Simulation summary

When Ni substituting for Zn in ZnO (F-43m) (1 in 27) is calculated with DFT (r2SCAN) (remark: doubtful: the run may have ended in a false, metastable or unconverged electronic or spin state), the total magnetization of the cell is 2.074 μ_B and the largest local spin magnetic moment μ_spin is 1.646 μ_B.